Calculated properties

| Crystal | Space group | Case | Theory | Remark | Result |
|---|---|---|---|---|---|
| Si4Ge3 | C2/m | - | PBE | - | E_f 0.38 eV per atom |
| InGaPAs | P-4m2 | -3.6% biaxial strain in the (110) plane, other dimensions held | PBE | without LO-TO splitting | top zone-centre optical mode 354 cm-1 |